compound & system & method & remark & result \\
\hline
a free-standing (111) film of 5 cation layers cut from polar orthorhombic (Pca21) ZrO2 & polar axis c, with 2 × (OH⁻ added on the positive face and H⁺ added on the negative face) per 46 Å² cell & r²SCAN on r²SCAN+rVV10 geometries & not checked against measurements; sensitive to the arrangement of H & vacuum level step across the film (positive-polarization side minus negative-polarization side) 0.02 eV \\
freestanding (101)-oriented Hf0.5Zr0.5O2 thin film 8 cation layers thick, cut from the ferroelectric orthorhombic Pca2_1 phase & polar axis c, Hf and Zr in alternate planes, at -1.5% biaxial strain, with 1 × (OH⁻ added on the positive face and H⁺ added on the negative face) per 36 Å² cell & PBEsol on r²SCAN+rVV10 geometries & not checked against measurements; sensitive to the arrangement of H & vacuum level step across the film (positive-polarization side minus negative-polarization side) 0.01 eV \\
freestanding (101)-oriented HfO2 thin film 8 cation layers thick, cut from the ferroelectric orthorhombic Pca2_1 phase & polar axis c, with 3 NH3 taken up on each face per 36 Å² cell & r²SCAN+rVV10 & not checked against measurements; it may have no barrier to the lower form; some molecules are loosely bound and turn easily; sensitive to the arrangement of H; only metastable & vacuum level step across the film (positive-polarization side minus negative-polarization side) -2.51 eV; shift in bulk-based ionization potential from the bare-slab value (averaged over both surfaces) -1.34 eV \\